CdZn2S3 (P3m1) (at 1.5 GPa) was studied in PET-OMat-S (machine-learned potential), where its lowest optical phonon at the zone centre (negative if imaginary) equals 46.72 cm⁻¹.